First-principles data

Formula & Space group & System & Theory & Result \\
\hline
Pt2Cu3Ag3 & R-3m & 1 + 1 superlattice & EAM (force field) & bulk modulus B_0 140 GPa \\
Sc2Se3 & - & sheet, two layers, parallel, Se over a deeper Se & HSE06+D3 & theoretical minimum direct band gap 2.911 eV; bilayer binding energy 0.227 J m-2 \\